{"compound": "wurtzite SZn", "space_group": "P63mc, #186", "system": "biaxial ε∥ = +2.4%, (0001) plane", "method": "Stillinger-Weber (force field)", "strain-induced change in total energy [meV atom⁻¹]": 6.678, "avg. in-plane stress (+ = tension) [GPa]": 2.337}
{"compound": "t-Te", "system": "+1.2% [0001] uniaxial strain", "method": "rev-vdW-DF2", "strain-induced change in total energy [meV atom⁻¹]": 0.678, "uniaxial stress σ (positive in tension) [GPa]": 0.536}
{"compound": "chalcopyrite AgGaSe2", "system": "-1.6% [100] uniaxial strain", "method": "PBEsol", "strain-induced change in total energy [meV atom⁻¹]": 0.707, "uniaxial stress σ (positive in tension) [GPa]": -0.530}
{"compound": "TaNbO5", "space_group": "Pmn21", "system": "+2% uniaxial strain along [001]", "method": "PET-MAD-S 1.6 (machine-learned potential)", "strain-induced change in total energy [meV atom⁻¹]": 3.661, "uniaxial stress σ (positive in tension) [GPa]": 4.157}
{"compound": "BCo", "space_group": "Pnma, #62", "system": "biaxial ε∥ = -0.8%, (001) plane", "method": "PET-MAD-S 1.6 (machine-learned potential)", "strain-induced change in total energy [meV atom⁻¹]": 1.529, "avg. in-plane stress (+ = tension) [GPa]": -4.093}
{"compound": "ordered ZnSe0.5Te0.5", "space_group": "P3m1, #156", "system": "under biaxial strain of -1.5% in the (11-20) plane, other dimensions fixed", "method": "PBEsol", "strain-induced change in total energy [meV atom⁻¹]": 5.625, "avg. in-plane stress (+ = tension) [GPa]": -2.154}
{"compound": "4H-CSi", "space_group": "P63mc, #186", "system": "biaxial ε∥ = +1.5%, (0001) plane", "method": "PET-OMat-S (machine-learned potential)", "strain-induced change in total energy [meV atom⁻¹]": 8.218, "avg. in-plane stress (+ = tension) [GPa]": 8.097}
{"compound": "Cd3S2Se", "space_group": "P-3m1, #164", "system": "biaxial ε∥ = +1.5%, (10-10) plane", "method": "r2SCAN", "remark": "doubtful: it includes the strain energy of another functional's geometry", "strain-induced change in total energy [meV atom⁻¹]": 0.118}
{"compound": "CsKO", "space_group": "F-43m", "system": "+0.8% biaxial strain in the (111) plane", "method": "PBE+D3(BJ)", "strain-induced change in total energy [meV atom⁻¹]": 0.013, "avg. in-plane stress (+ = tension) [GPa]": -0.013}
{"compound": "Mo2Si6W", "space_group": "C222, #21", "system": "under biaxial strain of +3% in the (010) plane, other dimensions fixed", "method": "PET-OMat-S (machine-learned potential)", "strain-induced change in total energy [meV atom⁻¹]": 35.49, "avg. in-plane stress (+ = tension) [GPa]": 13.11}
{"compound": "ordered W0.5Mo0.5Se1.5Te0.5", "system": "nanosheet, uniaxial Δa/a0 = +0.75%, with a the shortest lattice vector", "method": "PBEsol", "strain-induced change in total energy [meV atom⁻¹]": 0.539, "uniaxial stress as force per unit width (positive for tension) [N/m]": 0.821}
{"compound": "Co2Ni2Sr3Zr3", "space_group": "Cm, #8", "system": "biaxial ε∥ = -0.5%, (100) plane", "method": "PET-OMat-S (machine-learned potential)", "strain-induced change in total energy [meV atom⁻¹]": 0.237, "avg. in-plane stress (+ = tension) [GPa]": -0.339}
{"compound": "Hf2N", "space_group": "P42/mnm, #136", "system": "biaxial ε∥ = +2%, (001) plane", "method": "PBEsol", "remark": "doubtful", "strain-induced change in total energy [meV atom⁻¹]": 15.73}
{"compound": "Nb2WTiO8", "space_group": "Pm", "system": "+1.6% biaxial strain in the (001) plane, other dimensions held", "method": "PBE", "remark": "doubtful", "strain-induced change in total energy [meV atom⁻¹]": 8.293}
{"compound": "FeO3V", "space_group": "R3c, #161", "system": "biaxial ε∥ = -3%, (0001) plane", "method": "SevenNet-l3i5 (machine-learned potential)", "strain-induced change in total energy [meV atom⁻¹]": -8.527, "avg. in-plane stress (+ = tension) [GPa]": -3.985}
{"compound": "ordered PbZr0.5Ti0.5O3", "space_group": "Pmm2, #25", "system": "under biaxial strain of +3.6% in the (001) plane, other dimensions fixed", "method": "PBE", "strain-induced change in total energy [meV atom⁻¹]": 27.78, "avg. in-plane stress (+ = tension) [GPa]": 7.981}
{"compound": "Ge4NbTi3", "space_group": "Pmmm, #47", "system": "[100]–[001] shear strain: +4.5%", "method": "PET-OMat-S (machine-learned potential)", "strain-induced change in total energy [meV atom⁻¹]": 14.65, "τ_shear [GPa]": 6.392}
{"compound": "ordered Sn0.375Si0.125Ge0.5", "space_group": "P3m1, #156", "system": "under biaxial strain of -3.6% in the (11-20) plane, other dimensions fixed", "method": "GFN1-xTB (tight binding)", "strain-induced change in total energy [meV atom⁻¹]": 33.45, "avg. in-plane stress (+ = tension) [GPa]": -5.123}
{"compound": "ordered Si0.5Ge0.5", "space_group": "C2/m, #12", "system": "biaxial ε∥ = +0.75%, (100) plane", "method": "PET-OMat-S (machine-learned potential)", "strain-induced change in total energy [meV atom⁻¹]": 1.312, "avg. in-plane stress (+ = tension) [GPa]": 1.247}
{"compound": "GeNiPtSi", "space_group": "P4mm, #99", "system": "under biaxial strain of +4.5% in the (010) plane, other dimensions fixed", "method": "PET-OMat-S (machine-learned potential)", "strain-induced change in total energy [meV atom⁻¹]": 51.70, "avg. in-plane stress (+ = tension) [GPa]": 11.41}
{"compound": "Sn4SSeTe2", "space_group": "Pm", "system": "+1.6% biaxial strain in the (001) plane, other dimensions held", "method": "LDA", "strain-induced change in total energy [meV atom⁻¹]": 3.326, "avg. in-plane stress (+ = tension) [GPa]": 1.319}
{"compound": "F6NbZr", "space_group": "Fm-3m, #225", "system": "biaxial ε∥ = -1%, (111) plane", "method": "SevenNet-l3i5 (machine-learned potential)", "strain-induced change in total energy [meV atom⁻¹]": 0.272, "avg. in-plane stress (+ = tension) [GPa]": -0.215}
{"compound": "SiO2", "space_group": "P6322", "system": "+0.75% biaxial strain in the (11-20) plane", "method": "non-SCC DFTB (tight binding)", "strain-induced change in total energy [meV atom⁻¹]": 0.979, "avg. in-plane stress (+ = tension) [GPa]": 1.409}
{"compound": "ordered PbSi0.5Ge0.5N2", "space_group": "P3m1, #156", "system": "biaxial ε∥ = +2%, (0001) plane", "method": "r²SCAN+rVV10", "strain-induced change in total energy [meV atom⁻¹]": 12.24, "avg. in-plane stress (+ = tension) [GPa]": 5.915}